| crystal | space group | theory | result |
|---|---|---|---|
| ZrBeSi | P-6m2 | PET-MAD, harmonic (on a structure that the potential relaxed and DFT didn't) | wavenumber of the lowest-lying q = 0 optical phonon computed with an ML potential (negative for an unstable mode) 292 cm-1; ω_max(Γ) (MLIP, no LO-TO splitting) 696 cm-1; phonon ω_min over cell-doubling q (ML potential, < 0 if imaginary) 90 cm-1; wavenumber of the largest imaginary mode from a machine-learned force field (written as negative, 0 if absent) 0 cm-1; MLIP maximum phonon frequency 722 cm-1; average phonon frequency from a machine-learning interatomic potential 348 cm-1 |
| Li2Ag3H | P-3m1, no. 164 | optB86b-vdW | magnetic moment 0.0 Bohr magnetons per atom |
| Sr8H8I5Br3 | Pm | r²SCAN | magnetic moment 0.0 Bohr magnetons per atom |
| Be7TaO9F | P2221, no. 17 | r²SCAN | E_f -3.0 eV/atom |